Computed values

When the etch step (*O)SiCl3 + HCl(g) + H2O(g) → *OH + H2O(g) + SiCl4(g) (HCl breaking the last Si-O back bond, with H2O as the proton's relay; once the site has reacted with 2 HCl) on single-silanol-terminated (101) surface of α-cristobalite SiO₂ with a hydroxyl density of 4.9 nm⁻² (cell area 1.63 nm²) is calculated with rev-vdW-DF2//r2SCAN+rVV10 (remark: not checked against measurements; a proton is already shared or passed in the adsorbed state; other bonds change too), the co-adsorption energy of both molecules before reaction (negative if bound) is -1.30 eV.
We ran HSE06-D3(BJ)//r2SCAN+rVV10 with a ωB97M-V cluster correction on the etch step (*N)HfF3 + HF(g) + H2O(g) → *NH + HfF4(g) + H2O(g) (HF breaking the last Hf-N back bond, with H2O as the proton's relay; once the site has reacted with 2 HF; Hf in place of the reacting Si atom; the site also has a dative bond to *NH2) on NH₂/NH-terminated β-Si₃N₄(0001) (6.0 NH₂/nm², 6.0 NH/nm²) (cell area 1.50 nm²) (remark: not checked against measurements) and found that its co-adsorption energy of both molecules before reaction (negative if bound) is -1.44 eV, its reaction energy (from the separated reactants to the separated products) is 0.70 eV, its reaction energy (from the separated reactants to the adsorbed products, before desorption) is -2.03 eV and its desorption energy of both gaseous products is 2.74 eV.